Computed values

Cu3Co in Pmm2 by PBEsol => heat of formation 0.14 eV atom⁻¹
MgCuO2 in Ama2 by PBE => heat of formation -1.48 eV atom⁻¹
MnFe4Pt2Ni3 in Pm by MACE-MPA-0 (machine-learned potential) => heat of formation -0.12 eV atom⁻¹
ScBAlN3 in P3m1 by PET-OMAD-S (machine-learned potential) => heat of formation -1.05 eV atom⁻¹